Computed values

According to r2SCAN, CuAu4Zn2Al [R-3m] has an electrons per atom (filled shells, Al 3p) of 2.9 and a band centre from the Fermi level (filled shells, Al 3p) of -4.61 eV.
According to HSE06, hexagonal DyMnO3 [P63cm] (remark: 4f levels left out) has a calculated least direct gap of 2.60 eV.
According to r²SCAN+rVV10, La8ZnBi5 [I-4] has a log moment slope with log volume of 25.6 and a hydrostatic bulk modulus of 46.7 GPa.
According to r2SCAN, Ca5Zn2 [C2/c] has a site moments (Zn) of 0.06 μB.
According to r²SCAN+U, SrMn3(PO4)3 [Imma] has a net magnetic moment of 0.00 μB per atom.
According to r2SCAN, NaGd2F7 [R-3m] has a quadrupole coupling size (Gd) of 502 MHz and a highest NQR line (Gd) of 251 MHz.
At the r2SCAN level, BaMg6Tl2 [P4/mmm] shows a states at the Fermi level of 0.40 per eV per atom.
According to r²SCAN with spin–orbit coupling, FrVCl3 [P63/mmc] has an orbital moments (spins along c, V) of -0.024 μB and an orbital moments (spins along a, V) of -0.021 μB.
At the r2SCAN level, YScMg [Cmcm] shows a plasma frequency of 2.66 eV, a rms Fermi velocity of 3.04 ×10⁵ m/s, a resistivity times mean free path of 22.8 ×10⁻¹⁶ Ω m², a lowest plasma frequency of 1.67 eV, a highest plasma frequency of 3.21 eV and a resistivity times mean free path along best axis of 16.0 ×10⁻¹⁶ Ω m².
At the r²SCAN+U level, Ba2AcUO6 [P21/c] shows an electron mass (at 10° from the normal to the ab plane) of 1.5 m_e, an electron mass (along b) of 2.6 m_e and an electron mass (at 10° from a) of 3.4 m_e.
According to r²SCAN+rVV10, Cs2SrBr4 [Cmce] has an electrons per atom (filled shells, Cs 5p) of 6.0, a band centre from the valence band top (filled shells, Cs 5p) of -6.43 eV, an electrons per atom (filled shells, Br 4p) of 5.8 and a band centre from the valence band top (filled shells, Br 4p) of -0.68 eV.
At the r²SCAN+rVV10 level, KGaTe3 [P1] shows a calculated band gap of 1.50 eV.